Calculated properties

1. monoclinic In5P3S3 (space group Cm), neutral S vacancy (V_S): r2SCAN+rVV10 total magnetic moment difference (cell with one vacancy minus perfect cell) 0.00 μ_B
2. chalcopyrite magnesium germanium phosphide, neutral Mg vacancy (V_Mg): DFT-r2SCAN total magnetic moment difference (cell with one vacancy minus perfect cell) 2 μ_B